Calculated properties

formula	system	method	remark	segregation energy from the film's middle (negative if favorable) [eV per Ti]
freestanding (-111)-oriented monoclinic Hf0.5Zr0.5O2 (P21/c) thin film with a thickness of 6 cation layers	Hf and Zr in alternate planes, with 2 H2O taken up on each face, doped with 1 Ti for Hf per 44 Å² cell, dopants in the second cation layer at the face with the higher vacuum level before doping	LDA on r2SCAN+rVV10 geometries	the same calculation in r2SCAN+rVV10 missed its lab check	-0.031